{"compound": "cubic K₂TaNbS₆", "space_group": "Fm-3m", "method": "revTPSS", "remark": "doubtful: it includes the strain energy of another functional's geometry", "relative energy E_rel (reference: Pmm2 structure) [meV/atom]": 1.22}
{"compound": "Nb₂SnMoS₈", "system": "2D form, +1.6% uniaxial strain along a shortest lattice vector", "method": "PBE", "vacuum work function [eV]": 5.94}
{"compound": "trigonal InGa₃Se₄", "space_group": "P3m1", "method": "PET-MAD-S 1.6+D3(BJ) (machine-learned potential)", "Voigt–Reuss–Hill shear modulus [GPa]": 18.19, "aggregate Young's modulus Y (VRH) [GPa]": 45.74, "c11 [GPa]": 89.91, "c12 [GPa]": 25.94, "c13 [GPa]": 11.24, "c33 [GPa]": 37.09}
{"compound": "ScInN2", "space_group": "R-3m", "method": "PBEsol", "static dielectric constant": 42.6}
{"compound": "tetragonal CrN", "space_group": "I4/mmm", "method": "revPBE", "largest local spin magnetic moment μ_spin [μ_B]": 1.972, "lab value": "CrN (phase not stated): ordered moment 2.36 μB (for Cr, 4.2 K, low-temperature distorted phase, neutron diffraction)"}
{"compound": "monoclinic K₂LaScTe₄", "space_group": "C2/m", "method": "PBE", "remark": "without LO-TO splitting", "highest optical phonon frequency at Γ [cm-1]": 199}
{"compound": "trigonal In₂AlP₂As", "space_group": "P3m1", "method": "BLYP", "softest optical mode frequency at q = 0 (negative if unstable) [cm-1]": 46.73}
{"compound": "Sr2CuO2I2", "system": "sheet, -1% biaxial strain in its plane", "method": "PBE+D3(BJ)", "vacuum work function [eV]": 5.95}
{"compound": "trigonal InBN₂", "space_group": "P3m1", "method": "MACE-MPA-0 (machine-learned potential)", "softest optical mode frequency at q = 0 (negative if unstable) [cm-1]": -188.3}
{"compound": "L12 LuPd₃", "method": "PBE", "K0 [GPa]": 135}
{"compound": "ScIn2GaN4", "space_group": "P3m1", "system": "at 7.5 GPa", "method": "PBE", "relative volume change [%]": -4.901}
{"compound": "Si2GeO6", "space_group": "C2", "method": "SCAN", "calculated minimum direct band gap [eV]": 5.667}
{"compound": "hexagonal SrCuSb", "space_group": "P6₃/mmc", "system": "-1% uniaxial strain along [0001]", "method": "r2SCAN", "average Poisson strain [%]": 0.170}
{"compound": "monoclinic TiHfGe₂Si₂", "space_group": "C2", "method": "PBEsol", "atomic volume [Å³/atom]": 15.7}
{"compound": "tetragonal Mn₂FeCo", "space_group": "P4/mmm", "system": "+1% uniaxial strain along [001]", "method": "SCAN", "remark": "doubtful: it includes the strain energy of another functional's geometry", "E_strained − E_unstrained [meV/atom]": -0.869}
{"compound": "cubic ZrO₂", "space_group": "Fm-3m", "method": "rev-vdW-DF2", "remark": "without LO-TO splitting", "highest optical phonon frequency at Γ [cm-1]": 562, "lab value": "ZrO2 (monoclinic, P21/c): highest zone-centre phonon 757 cm⁻¹ (highest Raman-active mode, Raman spectroscopy)"}
{"compound": "hexagonal Y₂OTe₂", "space_group": "P-6m2", "system": "-1% uniaxial strain along [0001]", "method": "r2SCAN", "atomic volume [Å³/atom]": 27.6}
{"compound": "monoclinic InGa₂Al₂As₅", "space_group": "Cm", "method": "PBEsol", "atomic volume [Å³/atom]": 24.4}
{"compound": "monoclinic SiGe", "space_group": "Cm", "method": "PBE", "Voigt–Reuss–Hill shear modulus [GPa]": 55.81, "aggregate Young's modulus Y (VRH) [GPa]": 133.8}
{"compound": "monoclinic In₄Al₂P₃Sb₃", "space_group": "Cm", "system": "+1.5% biaxial strain in the (001) plane", "method": "PBEsol", "d_max from In to its first coordination shell [Å]": 2.823, "out-of-plane strain normal to (001) [%]": -0.983}
{"compound": "hexagonal Eu₅Zn₅In", "space_group": "P-6m2", "method": "PBE+U", "atomic volume [Å³/atom]": 27.4}
{"compound": "Pb2NCl", "space_group": "R-3m", "system": "at 3 GPa", "method": "r2SCAN", "calculated band-gap energy [eV]": 0.00}
{"compound": "tetragonal RuCuAl₄", "space_group": "P4/mmm", "system": "-1.5% biaxial strain in the (110) plane", "method": "PBE", "atomic volume [Å³/atom]": 16.8}
{"compound": "GeSc2Se2Te2", "space_group": "Imm2", "system": "at 1 GPa", "method": "PBE", "unit cell dimension a [Å]": 5.617, "cell parameter along the b axis [Å]": 5.776, "lattice parameter c [Å]": 11.28, "mass per unit volume [g/cm³]": 5.224, "average distance from each atom to its closest neighbor [Å]": 2.707, "shortest Ge–X distance (X in the first shell) [Å]": 2.623}